Q: What does r²SCAN+rVV10 give for NaLiSn2Br6 [R3]?
A: The ΔE_hull is 33 meV per atom, the E_coh is 3.03 eV/atom, the density is 4.05 g/cm^3 and the formation enthalpy with spin-orbit coupling is -1.166 eV/atom.